Q: What does RPBE give for Sr2SbH (P4/mmm) (lattice fixed to that of Sr2SbF) (remark: doubtful)?
A: The density of states within about 0.2 eV of the Fermi level is 0.019 states/eV per atom.

Q: What does r2SCAN give for alpha-diplatinum silicide (under an applied pressure of 5 GPa)?
A: The density of states within about 0.2 eV of the Fermi level is 0.236 states/eV per atom and the mean Fermi velocity is 11.03 10⁵ m/s.

Q: What does r2SCAN give for hafnium mononitride (P6_3/mmc) (initially NiAs-type)?
A: The density of states within about 0.2 eV of the Fermi level is 0.344 states/eV per atom.

Q: What does PBEsol give for NbV3Si3Ge (Pm)?
A: The density of states within about 0.2 eV of the Fermi level is 0.556 states/eV per atom.